{"compound": "capture of a free electron by vapor-phase ZrF(NH2) with dissociation to ZrF⁻ + NH2", "method": "r2SCAN-D4//ωB97X-D3(BJ)", "remark": "not checked against measurements; a ground state's spin is unsure", "0 K thermochemical threshold energy [eV]": 3.47}
{"compound": "an O vacancy near the interface of amorphous La2O3 on amorphous SiO2", "system": "2.4 Å into the amorphous La2O3 from interface 1, total charge +1, reaction: H in the O vacancy → the vacancy + H on a nearby anion", "method": "HISS + transition-state theory with a kT/h prefactor", "remark": "one path at one site in one model; may include a change elsewhere in the stack; not checked against measurements", "log10 kf (kf in s⁻¹, ZPE-corrected) at 125 °C": -21.5, "log10 kf (kf in s⁻¹, ZPE-corrected) at 400 °C": -7.2, "log10 kr (s⁻¹, ZPE-corrected, T = 125 °C)": 2.3, "log10 kr (s⁻¹, ZPE-corrected, T = 400 °C)": 6.9}
{"compound": "H-covered Si(001)-2×1, strained by −1.5% in its plane", "system": "reaction H* + H* → H2(g) (recombinative desorption) at the two atoms of one dimer (Si-H and Si-H), 2.29 nm² cell", "method": "RPBE//r2SCAN+rVV10", "remark": "not checked against measurements", "energy of reaction to the separated products [eV]": 1.83, "reaction energy with products still adsorbed [eV]": 1.84, "E_des (product) [eV]": -0.01}
{"compound": "amorphous oxide of In and Zn in the atomic ratio 1:3", "system": "O atom (neighbours Zn at 2.03 Å (which has 4 O), In at 2.11 Å (5 O), Zn at 2.12 Å (4 O), Zn at 2.18 Å (5 O); 2.48 Å from the defect) at interstitial H (charge 0; as H on metal; nearest metals Zn at 1.9 Å, Zn at 2.2 Å, Zn at 2.7 Å, Zn at 2.7 Å and Zn at 2.9 Å)", "method": "LAK on r2SCAN geometries", "remark": "a learned potential made the glass; this form is never the stable one in HSE06", "integrated s spin density within the atom's PAW sphere [electrons]": 0.003, "spin-up minus spin-down p occupancy of the atom's PAW sphere [electrons]": 0.064}
{"compound": "α-BeO", "system": "interstitial N atom", "method": "DFT-HSE06", "remark": "this charge state isn't settled", "distance between N and its nearest neighbor O in the +2 charge state [Å]": 1.13, "distance between N and its nearest neighbor O in the +1 charge state [Å]": 1.22, "distance between N and its nearest neighbor O in the 0 charge state [Å]": 1.31, "distance between N and its nearest neighbor O in the -1 charge state [Å]": 1.38, "distance between N and its nearest neighbor Be in the -3 charge state [Å]": 1.65}
{"compound": "NiSi2", "space_group": "Fm-3m, #225", "system": "Pt replacing Ni", "method": "PBEsol + defect scattering theory", "remark": "not checked against measurements; the real crystal may never be dilute in its defects", "dilute-limit defect resistivity per at.% [μΩ cm per at.%]": 4.17}
{"compound": "amorphous oxide of Ga and Zn in the atomic ratio 1:1", "system": "O atom (bonded to 1 Ga and 3 Zn; to 1 Ga and 2 Zn without the defect; 3.22 Å from the defect) at an O vacancy holding two H (charge +2; as one H on metal and a hydroxyl; the missing O was bonded to 2 Ga and 2 Zn; nearest metals Ga at 1.8 Å, Zn at 2.6 Å, Zn at 2.9 Å, Ga at 3.0 Å and Zn at 3.1 Å)", "method": "DFT-r2SCAN", "remark": "such values missed their lab check; a learned potential made the glass; the sign means little, as η is near 1", "C_Q (e²qQ/h) of ¹⁷O [MHz]": 2.86, "quadrupolar asymmetry": 0.98}
{"compound": "alpha-quartz SiO2", "space_group": "P3221", "system": "B on Si's site next to Sn on Si's site, charge 0, spin 1/2, about C1 symmetry, nucleus: Si with 4 O at 1.61 to 1.63 Å, 3.86 Å from the atom with the most spin", "method": "DFT-HSE06", "spin density integrated over the atom's Voronoi cell [electrons]": 0.000}
{"compound": "gas-phase reaction Zn(N(CH3)2)(C2H5) → ZnH(N(CH3)2) + C2H4", "method": "r2SCAN+rVV10//PBE0-D3(BJ)", "remark": "not checked against measurements", "ΔH_298K of reaction [kJ/mol]": 109.0}
{"compound": "β-phase Si3N4(0001) covered by 6.0 OH and 6.0 NH per nm²", "system": "bis(ethylcyclopentadienyl)ruthenium adsorbed, in-plane cell area 1.50 nm²", "method": "transition-state theory on r2SCAN+rVV10", "remark": "not checked against measurements; the slab has a lower form", "Arrhenius activation energy for molecular desorption (250 °C) [eV]": 0.77, "base-10 logarithm of the Arrhenius A factor for non-dissociative desorption in s⁻¹ at 250 °C": 17.8, "lg(k_des/s⁻¹), molecular desorption, T = 150 °C": 8.5, "lg(k_des/s⁻¹), molecular desorption, T = 250 °C": 10.3, "lg(k_des/s⁻¹), molecular desorption, T = 350 °C": 11.5, "lg(k_des/s⁻¹), molecular desorption, T = 450 °C": 12.3}
{"compound": "bare Ru(0001)", "system": "reaction Ru(tmm)(CO)3 → Ru(tmm)(CO)2* + CO* (Ru(tmm)(CO)3 = tricarbonyl(trimethylenemethane)ruthenium) at a full inhibitor layer of iodoethane (bound by EtI → C2H4* + I* + ½ H2; 2.5 per nm²), 1.57 nm² cell, gas at 10 Pa", "method": "transition-state theory on rev-vdW-DF2//r2SCAN+rVV10", "remark": "not checked against measurements; from a constrained structure, not a true saddle; the inhibitors move aside, over an unknown barrier; the top may be a constrained point on the way into the layer; with estimated vibrations", "log10 of the net turnover frequency in s⁻¹ at 150 °C, neglecting competing reactions": -9.4, "log10 of the net turnover frequency in s⁻¹ at 250 °C, neglecting competing reactions": -7.8, "log10 of the net turnover frequency in s⁻¹ at 350 °C, neglecting competing reactions": -6.8}
{"compound": "hydroxylated (0001) surface of α-Al2O3 with a bridging OH density of 15.3 nm⁻²", "system": "Al atom (in C2H6AlO3; bonded to O and C, and to 3 O of the surface) of the adsorbed product of the step O-AlMe2* + O3 → O-AlMe(OOOMe)* (earlier: AlMe3 monomer binds at O-H and loses Me as CH4), adsorption density 0.73 nm⁻²", "method": "PBEsol ΔSCF on r2SCAN+rVV10 geometries", "remark": "its lab check passed, but had no case like this; the product may have lower forms", "EB(Al 2p3/2) − EB(substrate Al 2p3/2) [eV]": -0.01}
{"compound": "the aqueous cleavage of the Si-O bond of Si(OH)3-OSiH3 (a cluster model of SiO2) by HO2⁻ (keeping its O-O bond)", "system": "3 further explicit waters, etchant at 1 mol/L, associative path", "method": "r2SCAN-D4/SMD//B3LYP-D4", "remark": "this method missed its lab check", "G_rel of the reactant complex (RC) at 25 °C, with the infinitely separated reactants set to zero [kJ/mol]": -23.8, "activation free energy from the separated reactants to the first transition state (Si–O bond formation) at 25 °C [kJ/mol]": 14.0, "relative Gibbs energy of the intermediate adduct (25 °C, separated reactants taken as zero) [kJ/mol]": 0.9, "ΔG of TS2 vs. separated reactants (Si–O cleavage, 25 °C) [kJ/mol]": 40.2, "free energy of the product complex with respect to the isolated reactants at 25 °C [kJ/mol]": -7.6}
{"compound": "monoclinic ZrO2", "space_group": "P21/c, #14", "system": "complex formed by a vacant O site and an interstitial H atom, charge -2, spin 1/2, on the O site with 4 Zr at a mean 2.21 Å, about C1 symmetry, nucleus: Zr with 1 H at 2.07 Å and 6 O at 2.07 to 2.31 Å, 3.27 Å from the atom with the most spin", "method": "PBEsol on HSE06 geometries", "remark": "hardly checked against measurements for such a metal; the orbital term is left out, and may be large; the isotropic part lacks core polarization", "⁹¹Zr anisotropic hyperfine coupling constant b (A∥ = a + 2b) [MHz]": 4.19}
{"compound": "the reaction Al(CH3)3F* → Al(CH3)3* + F* on Al/Rh-terminated RhAl(110)", "method": "harmonic transition-state theory on optB88-vdW//rev-vdW-DF2", "remark": "the same calculation in rev-vdW-DF2 missed its lab check on barriers; only an estimate, as no saddle converged", "log10 kf(200 °C) in s⁻¹": 8.5, "log10 kf(300 °C) in s⁻¹": 9.0, "log10 kf(400 °C) in s⁻¹": 9.4, "log10 of the reverse rate constant in s⁻¹ at 300 °C, per site at unit coverages": 10.4}
{"compound": "La–Ga co-doped polar o-phase Hf0.5Zr0.5O2 (Pca2_1) with La on 3.12% and Ga on 3.12% of cation sites, compensated by vacancies on 1.56% of O sites", "system": "fully relaxed, one Hf15Zr15LaGaO63 SQS, uniform switching through the tetragonal P4_2/nmc structure", "method": "DFT-r2SCAN", "remark": "not checked against measurements; the tetragonal structure is distorted", "polarisation switching barrier [meV per formula unit]": 43.8, "end-point energy difference of the switching path (final minus initial) at fixed dopant arrangement [meV per formula unit]": 22.4, "Ps along c (ΔP/2) [μC cm⁻²]": 45.8}
{"compound": "a-HfO2 (6.7 OH/nm²)", "system": "MoO2Cl2 adsorbed on a full inhibitor layer of trimethoxy(propyl)silane (bound by Si(nPr)(OMe)3 + H* → SiC5H13O2* + CH4O; 2.5 per nm²), less one molecule per cell,, in-plane cell area 1.19 nm²", "method": "rev-vdW-DF2//r2SCAN+rVV10", "remark": "not checked against measurements; includes a rearrangement of the surface; one patch of a glass that a learned potential made", "molecular ΔE_ads (negative for binding) [eV]": -1.27}
{"compound": "C2H2(ads) → CHC(ads) + H(ads) on HfN(100) with mixed Hf/N termination", "method": "r2SCAN+rVV10//rev-vdW-DF2", "remark": "the same calculation in rev-vdW-DF2 missed its lab check; the program warned about an electronic state", "barrier height from the adsorbed reactant to the transition state [eV]": 0.96}
{"compound": "TaN", "space_group": "P-6m2, #187", "system": "random distribution of C on the N sublattice, concentration 12% on the nitrogen sublattice, 5.9 per 100 sites overall", "method": "DFT-PBEsol", "density of states at the Fermi level [states/(eV atom)]": 0.32}
{"compound": "elementary step SiCl3F* → SiCl3* + F* on the Ni-terminated (100) surface of δ-Ni2Si (axes b < a < c)", "method": "harmonic transition-state theory on r2SCAN+rVV10//rev-vdW-DF2", "remark": "the same calculation in rev-vdW-DF2 missed its lab check on barriers; only an estimate, as no saddle converged", "log10 kf(200 °C) in s⁻¹": 1.4, "log10 kf(300 °C) in s⁻¹": 3.4, "log10 kf(400 °C) in s⁻¹": 4.8, "log10 of the reverse rate constant in s⁻¹ at 300 °C, per site at unit coverages": 1.2, "log10 of the reaction probability per gas-surface collision at 300 °C": -4.2}
{"compound": "H2O* + Br* -> HBr* + OH* on Mo (110)", "method": "r2SCAN+rVV10//rev-vdW-DF2", "remark": "not checked against measurements", "ΔE_rxn (species adsorbed separately) [eV]": 1.20}
{"compound": "MgO", "space_group": "Fm-3m, #225", "system": "As replacing O, net charge -1 e", "method": "r2SCAN + T-matrix", "remark": "not checked against measurements; the defect's scattering is probably a little low; a weak resonance can come from the cell's size", "resonant frequency of phonon–defect scattering [THz]": 4.7}
{"compound": "Pd_3 cluster adsorbed on W(110)", "system": "lowest-energy isomer identified, without surface reaction", "method": "r2SCAN+rVV10", "remark": "this method missed its lab check; this method wrongly makes the bulk metal magnetic", "energy per atom relative to the bulk metal [eV]": -0.68}
{"compound": "dissociative electron capture by gaseous HfCl(OH) to give Hf(OH)⁻ and atomic chlorine", "method": "CCSD(T)//ωB97X-D3(BJ)", "remark": "not checked against measurements; the spin-orbit correction may lower a closed shell slightly too much", "0 K thermochemical threshold energy [eV]": 5.24}
{"compound": "ZrNiBi", "space_group": "F-43m", "system": "r2SCAN structure", "method": "r2SCAN with spin–orbit coupling + Boltzmann transport with a constant mean free path", "remark": "the same calculation in r2SCAN missed its lab check", "Hall carrier concentration nH at 295 K (from the magnitude of the mean RH) [×10²² cm⁻³]": 2.78, "295 K Hall mobility per nm of MFP [cm²/Vs]": 1.59}
{"compound": "B2H6 adsorbed on Ir(111)-(2×2)-O with 0.25 ML O in fcc hollows", "system": "coverage 0.98 per nm², reacted: split into B2H4 (on Ir and O) and 2 × H (on Ir), 2 B-H bonds opened", "method": "rev-vdW-DF2", "remark": "not checked against measurements; other products may be lower", "reaction energy for chemisorption from the gas, with reaction at the surface (negative = exothermic) [eV]": -2.13}
{"compound": "a-HfO2/a-Al2O3 interface with a nearby oxygen vacancy", "system": "0.1 Å into the amorphous Al2O3 from interface 1, total charge +1, reaction: H in the O vacancy → the vacancy + H on a nearby anion", "method": "DFT-r2SCAN", "remark": "one path at one site in one model; only H's modes are counted, with one too many at the saddle; not checked against measurements", "zero-point energy correction to the forward activation energy, with hydrogen [eV]": 0.010, "ZPE correction to Ea,fwd with D in place of H [eV]": 0.007, "zero-point correction to the reverse barrier with hydrogen [eV]": -0.081, "zero-point vibrational energy correction to the reverse activation barrier, deuterium isotope [eV]": -0.057, "reaction-energy shift from zero-point motion for ¹H [eV]": 0.091, "change in reaction energy due to zero-point energy, deuterated [eV]": 0.064}
{"compound": "a-InGaZnO (In:Ga:Zn = 10:1:1)", "system": "Ga atom (neighbours O at 1.81, 1.85 and 1.91 Å; nearest metal In at 3.09 Å; 2.0 Å from the defect) with the most spin in its sphere at an O vacancy (charge +1; the missing O was bonded to 2 In and 1 Ga; nearest metals Ga at 2.0 Å, In at 2.3 Å, In at 2.7 Å, Zn at 3.6 Å and Ga at 3.8 Å)", "method": "DFT-r2SCAN", "remark": "not checked against measurements; a learned potential made the glass; this method's Ga and In couplings were 30 to 70% too small in two measured radicals; the isotropic part lacks core polarization; this form is never the stable one in HSE06", "isotropic average Tr(A)/3 of the ⁶⁹Ga hyperfine tensor [MHz]": 1755, "⁶⁹Ga hyperfine tensor principal component with the smallest absolute value [MHz]": 1692, "⁶⁹Ga hyperfine principal value (intermediate in magnitude) [MHz]": 1695, "⁶⁹Ga hyperfine tensor eigenvalue of greatest magnitude [MHz]": 1878}
{"compound": "Nb4O5", "space_group": "P42/nmc", "method": "r2SCAN+rVV10//rev-vdW-DF2", "remark": "not checked against measurements; open d shells are described poorly without a U", "harmonic ΔG of formation from Nb(s) + O2(g) at 200 °C and 1 bar O2 [eV atom⁻¹]": -2.184, "harmonic ΔG of formation from Nb(s) + O2(g) at 300 °C and 1 bar O2 [eV atom⁻¹]": -2.128, "harmonic ΔG of formation from Nb(s) + O2(g) at 400 °C and 1 bar O2 [eV atom⁻¹]": -2.073}
{"compound": "Ga-substituted SiGe (F-43m, 3.12% Ga occupancy on the Si site, 7.3×10²⁰ cm⁻³)", "system": "neutral dopants arranged periodically in an ordered alloy, fixed undoped r2SCAN cell, without spin-orbit interaction", "method": "TASK on r2SCAN geometries", "remark": "not checked against measurements", "valence band maximum relative to the Fermi level in the undoped crystal with the same hole density and a uniform neutralising background [eV]": 0.329}
{"compound": "amorphous Ru80O20", "system": "melt-quenched", "method": "r2SCAN on PBEsol geometries", "remark": "a learned potential made the glass", "rough relative contribution of ruthenium to the PDOS at the Fermi level [%]": 96, "rough relative contribution of oxygen to the PDOS at the Fermi level [%]": 4}
{"compound": "zinc blende CdS", "space_group": "F-43m, #216", "system": "Ni replacing Cd", "method": "DFT-r2SCAN", "distance between Ni and its nearest neighbor S in the 0 charge state [Å]": 2.32, "distance of the Ni atom from the lattice site, charge 0 [Å]": 0.09}